First-principles data

When the reaction O-H* + Mn(EtCp)2 → O-Mn(EtCp)* + EtCpH (Mn(EtCp)2 = bis(ethylcyclopentadienyl)manganese) on methylated a-SiO2 slab modeling SiOCH, bearing 2.8 Si-CH3 groups and 1.4 OH groups per nm² (A = 1.45 nm² per cell) is calculated with r2SCAN+rVV10 (remark: not checked against measurements; one patch of a glass that a learned potential made; the slab may have a lower form), the byproduct desorption energy, E_des is 0.89 eV.